DFT results

We ran LDA on the (10-10) surface of Ni5Si (P-62m) (14.7 Å film) and found that its density of states within about 0.2 eV of the Fermi energy is 1.538 states/eV per atom.
When the (001) surface plane of Pd-Au-Al compound PdAu3Al (C2/m) (18.4 Å film) is calculated with r2SCAN, the density of states within about 0.2 eV of the Fermi energy is 0.327 states/eV per atom.